At the DFT (LDA) level, tetragonal AlAs2GaO8 in I-4m2 (remark: doubtful: it includes the strain energy of another functional's geometry) shows a formation energy referenced to the I41/amd phases of GaAsO4 and AlAsO4 of 1.360 meV/atom.